Simulation summary

| formula | space group | case | functional | remark | result |
|---|---|---|---|---|---|
| MnBi2FeO6 | R-3 | - | PBEsol | - | magnetization M 0.70 Bohr magnetons per atom |
| Al2PAs | R3m | neutral arsenic monovacancy (V(As)) (site 1 of 4), supercell of 48 atoms | r2SCAN | - | average outward movement of the atoms coordinating the defect site -0.284 Å; largest displacement of a host atom 0.408 Å |
| Sr3Fe3Si2SbO14 | P321 | Ni substituting for Fe, 1 in 6 | r²SCAN+rVV10 | not the ground state | total spin magnetic moment of the cell 28 μB; maximum spin magnetic moment on a single atom 3.899 μB |
| AuAg14Zn | Amm2 | neutral silver monovacancy (V(Ag)) (site 3 of 7), relative to the pure elements, supercell of 32 atoms | r2SCAN | - | defect formation enthalpy ΔHf 0.71 eV |
| ScBi3S6(001) slab | P21/m | 11.0 Å thick | BLYP | - | conduction band minimum below the vacuum level 3.41 eV |
| Ni3C | P6322 | (11-20) surface, 4.5 Å film | r2SCAN | - | E_vac − EF 4.68 eV |
| Y4Ni6TlInGe8 | I-42m | - | PET-OMat-S (machine-learned potential) | - | ΔEf -0.53 eV atom⁻¹ |
| Ca2Mg3Ag(10-10) slab | P63/mmc | 15.8 Å thick | PBEsol | - | surface formation energy 0.72 J/m² |
| Pb5SSe2Te2(100) slab | I4mm | 9.3 Å thick | PBEsol | - | conduction band minimum below the vacuum level 3.86 eV |
| Sc2Ti2N3 | P-1 | sulfur replacing nitrogen (S(N)) (next to 3 Sc and 3 Ti), 1-in-15 replacement | r2SCAN | - | substitution energy E_sub 1.88 eV |
| Al4CN2O | I-42m | neutral carbon-on-nitrogen antisite defect (C(N)), supercell of 40 atoms | PBEsol+SOC | - | computed maximum bandgap in the neighbourhood of the Fermi energy 1.425 eV; computed HOMO-LUMO energy gap ΔEHL 0.192 eV |
| HfAg4 | I4/mmm | - | PBEsol | doubtful: it relaxed to a cell whose proportions differ from the given one's by over 8% | cell volume per atom 17.5 Å³ per atom |
| CuIn2PSe2 | I-4m2 | Zn substituting for Cu, 1 in 5 | HSE06 | - | computed maximum bandgap in the neighbourhood of the Fermi energy 0.755 eV; computed HOMO-LUMO energy gap ΔEHL 0.000 eV |
| Hf2Zr2NbS10 | P3m1 | phosphorus replacing sulfur (P(S)) (site 4 of 10), 1-in-30 replacement | rMS-RPBEl | - | density of states within about 0.4 eV of the Fermi energy 0.272 states/eV per atom |
| BaSrO2 | P-6m2 | - | r2SCAN | - | cell volume per atom 18.7 Å³ per atom |
| ScRhCuSi2 | I-4m2 | - | PBEsol | - | computed band-gap energy 0.00 eV |
| Nb4InC2Se(11-20) slab | P-6m2 | 8.1 Å thick | HSEsol | - | density of states within about 0.2 eV of the Fermi energy 0.363 states/eV per atom |
| Sc4FeBi(001) slab | C2/c | 7.7 Å thick | PBEsol | - | E_vac − EF 3.32 eV |
| K2HfTaO6 | Fm-3m | Y substituting for K, 1 in 8 | PBEsol | - | substitution energy E_sub -7.13 eV |
| KMnF3 | Pnma | cadmium replacing manganese (Cd(Mn)), 1-in-8 replacement | HSE06 | not the ground state; doubtful: two programs disagree under PBEsol | computed maximum bandgap in the neighbourhood of the Fermi energy 3.675 eV; computed HOMO-LUMO energy gap ΔEHL 3.675 eV |
| Fe2Si | P-3m1 | Ru substituting for Fe (next to 8 Fe), 1 in 24 | MACE-MPA-0 (machine-learned potential) | - | substitution energy E_sub 1.18 eV |
| Sn2SSe3 | R-3m | two-dimensional structure, 1 monolayer | MS-B86bl | doubtful: it includes the strain energy of another functional's geometry | ΔEf -0.33 eV atom⁻¹ |
| Ru2Rh(10-11) slab | P-3m1 | 9.2 Å thick | r²SCAN+SOC | - | E_vac − EF 4.84 eV |
| BaSr2MgSi2O8 | P-3m1 | chlorine replacing oxygen (Cl(O)) (6-fold site), 1-in-24 replacement | PBEsol | - | total spin magnetic moment of the cell 1 μB; maximum spin magnetic moment on a single atom 0.083 μB |